reaction SiI2CH3* → CH3* + SiI2* on tetragonal MoSi2(110)
functional: non-spin-polarized r2SCAN+rVV10//rev-vdW-DF2
remark: the same calculation in rev-vdW-DF2 missed its lab check; these minima needn't be the lowest
E_TS − E_min, with min the local minimum just before the transition state: 2.108 eV
transition-state energy relative to the local minimum just after it on the reaction path: 1.271 eV

W(110) surface reaction step WO2Cl2(s) + BH2(s) → WO2Cl(s) + BH2Cl(s), with (s) denoting an adsorbed surface species
functional: non-spin-polarized r2SCAN+rVV10//rev-vdW-DF2 in VASP
remark: the same calculation in rev-vdW-DF2 missed its lab check; these minima needn't be the lowest
E_TS − E_min, with min the local minimum just before the transition state: 1.129 eV
transition-state energy relative to the local minimum just after it on the reaction path: 0.051 eV